Computed values

Crystal, Symmetry, System, Theory, Remark, Result
FeAlO(PO4), "P21/c, No. 14", "(001) surface plane, top layer O, then half a layer of O and FeO2", r2SCAN+U, -, magnetic moment within the atomic spheres of the uppermost Fe atoms 3.10 μ_B
SrRhTeO6 (0001), "P-31c, No. 163", "top layer half a layer of Sr, then 3 O", r²SCAN, -, magnetic moment within the atomic spheres of the uppermost Rh atoms 0.49 μ_B
AgTa2F12 (100), "P-1, No. 2", "top layer F, then 2 F", r2SCAN+rVV10, -, magnetic moment within the atomic spheres of the uppermost Ag atoms 0.61 μ_B
Sr2Ru3O8 (100), "C2/m, No. 12", "top layer Sr, then 4 O", r²SCAN, "The ionisation energy lies outside the usual range, so it may be wrong", magnetic moment within the atomic spheres of the uppermost Ru atoms 1.03 μ_B